When Au<sub>7</sub>Al<sub>5</sub> (space group C2/m) is calculated with r²SCAN, the hyperbolic bandwidth is 0.00 eV and the mean ε2 over 800–2500 nm (interband only, no Drude term) is 53.

When LaAu<sub>4</sub>Si<sub>2</sub> (space group Cmmm) is calculated with r²SCAN, the hyperbolic bandwidth is 0.00 eV and the mean ε2 over 800–2500 nm (interband only, no Drude term) is 31.

When Nb<sub>3</sub>Mo<sub>2</sub>Rh (space group Cmmm) is calculated with r²SCAN, the hyperbolic bandwidth is 0.00 eV and the mean ε2 over 800–2500 nm (interband only, no Drude term) is 66.

We ran r²SCAN on Ta<sub>3</sub>V<sub>3</sub>Rh<sub>2</sub> (space group Pmm2) and found that its hyperbolic bandwidth is 0.00 eV and its mean ε2 over 800–2500 nm (interband only, no Drude term) is 65.

When Rh<sub>10</sub>BP<sub>4</sub> (space group R-3m) is calculated with r²SCAN, the hyperbolic bandwidth is 0.00 eV and the mean ε2 over 800–2500 nm (interband only, no Drude term) is 36.

When Ag<sub>3</sub>PdF<sub>8</sub> (space group R-3m) is calculated with r²SCAN, the hyperbolic bandwidth is 0.08 eV and the mean ε2 over 800–2500 nm (interband only, no Drude term) is 3.0.

When Cu2FeGa (space group P4/mmm) is calculated with r²SCAN, the hyperbolic bandwidth is 0.00 eV and the mean ε2 over 800–2500 nm (interband only, no Drude term) is 35.

When BaAuZn<sub>2</sub>Al (space group Imm2) is calculated with r²SCAN, the hyperbolic bandwidth is 0.00 eV and the mean ε2 over 800–2500 nm (interband only, no Drude term) is 36.

We ran r²SCAN on CaSn (space group I4/mmm) and found that its hyperbolic bandwidth is 0.00 eV and its mean ε2 over 800–2500 nm (interband only, no Drude term) is 19.

We ran r²SCAN on Y<sub>6</sub>CuAg<sub>5</sub> (space group Immm) and found that its hyperbolic bandwidth is 0.00 eV and its mean ε2 over 800–2500 nm (interband only, no Drude term) is 28.

When LaPt<sub>3</sub>AuB (space group P6/mmm) is calculated with r²SCAN, the hyperbolic bandwidth is 0.00 eV and the mean ε2 over 800–2500 nm (interband only, no Drude term) is 33.

When Ca3NiAu (space group C2/m) is calculated with r²SCAN, the hyperbolic bandwidth is 0.00 eV and the mean ε2 over 800–2500 nm (interband only, no Drude term) is 35.

When Mg8Pd2Sn3 (space group Cmmm) is calculated with r²SCAN, the hyperbolic bandwidth is 0.00 eV and the mean ε2 over 800–2500 nm (interband only, no Drude term) is 52.

When TaV<sub>2</sub>Rh (space group Ama2) is calculated with r²SCAN, the hyperbolic bandwidth is 0.00 eV and the mean ε2 over 800–2500 nm (interband only, no Drude term) is 66.

When MgFeGe (space group P4/nmm) is calculated with r²SCAN, the hyperbolic bandwidth is 0.00 eV and the mean ε2 over 800–2500 nm (interband only, no Drude term) is 22.

When Sr<sub>3</sub>Zn<sub>2</sub>Ga<sub>3</sub> (space group Cmcm) is calculated with r²SCAN, the hyperbolic bandwidth is 0.00 eV and the mean ε2 over 800–2500 nm (interband only, no Drude term) is 29.

When MgNiIn<sub>4</sub> (space group I4/mcm) is calculated with r²SCAN, the hyperbolic bandwidth is 0.00 eV and the mean ε2 over 800–2500 nm (interband only, no Drude term) is 51.

We ran r²SCAN on Rh<sub>3</sub>In<sub>2</sub>Se<sub>2</sub> (space group R-3m) and found that its hyperbolic bandwidth is 0.00 eV and its mean ε2 over 800–2500 nm (interband only, no Drude term) is 21.

When Ba<sub>2</sub>Rh<sub>2</sub>Ga<sub>3</sub> (space group C2/m) is calculated with r²SCAN, the hyperbolic bandwidth is 0.00 eV and the mean ε2 over 800–2500 nm (interband only, no Drude term) is 34.

When Ca<sub>3</sub>Cu<sub>4</sub>Zn<sub>2</sub> (space group C2/m) is calculated with r²SCAN, the hyperbolic bandwidth is 0.00 eV and the mean ε2 over 800–2500 nm (interband only, no Drude term) is 36.

We ran r²SCAN on SrCaCuAs2 (space group Cmc21) and found that its hyperbolic bandwidth is 0.14 eV and its mean ε2 over 800–2500 nm (interband only, no Drude term) is 9.5.

When Ba3Y3ScTe8 (space group R-3m) is calculated with r²SCAN+rVV10, the hyperbolic bandwidth is 0.00 eV and the mean ε2 over 800–2500 nm (interband only, no Drude term) is 1.5.

When Y<sub>2</sub>Pd<sub>4</sub>Ga<sub>3</sub>Sn (space group P-4m2) is calculated with r²SCAN, the hyperbolic bandwidth is 0.00 eV and the mean ε2 over 800–2500 nm (interband only, no Drude term) is 39.

When Pd<sub>2</sub>PtTe<sub>2</sub> (space group Ibam) is calculated with r²SCAN, the hyperbolic bandwidth is 0.00 eV and the mean ε2 over 800–2500 nm (interband only, no Drude term) is 36.

We ran r²SCAN on La<sub>4</sub>Cu<sub>3</sub>O<sub>4</sub>Se<sub>4</sub> (space group I-42m) and found that its hyperbolic bandwidth is 0.17 eV and its mean ε2 over 800–2500 nm (interband only, no Drude term) is 0.45.

We ran r²SCAN on Mg<sub>2</sub>Cu<sub>3</sub>Zn (space group R-3m) and found that its hyperbolic bandwidth is 0.00 eV and its mean ε2 over 800–2500 nm (interband only, no Drude term) is 29.

We ran r²SCAN on Mg<sub>6</sub>Zn<sub>2</sub>Ga (space group Immm) and found that its hyperbolic bandwidth is 0.00 eV and its mean ε2 over 800–2500 nm (interband only, no Drude term) is 78.

We ran r²SCAN on Sc<sub>2</sub>Cu<sub>4</sub>Ga<sub>3</sub>Al (space group P-4m2) and found that its hyperbolic bandwidth is 0.00 eV and its mean ε2 over 800–2500 nm (interband only, no Drude term) is 30.

When MgGaSi (space group Pnma) is calculated with r²SCAN, the hyperbolic bandwidth is 0.00 eV and the mean ε2 over 800–2500 nm (interband only, no Drude term) is 47.

We ran r²SCAN on Co<sub>3</sub>PtAl<sub>4</sub> (space group P4/mmm) and found that its hyperbolic bandwidth is 0.00 eV and its mean ε2 over 800–2500 nm (interband only, no Drude term) is 20.

When AgInBi<sub>2</sub> (space group P4/mmm) is calculated with r²SCAN+rVV10, the hyperbolic bandwidth is 0.00 eV and the mean ε2 over 800–2500 nm (interband only, no Drude term) is 49.

When Ta14NbSn (space group Cmmm) is calculated with r²SCAN, the hyperbolic bandwidth is 0.00 eV and the mean ε2 over 800–2500 nm (interband only, no Drude term) is 44.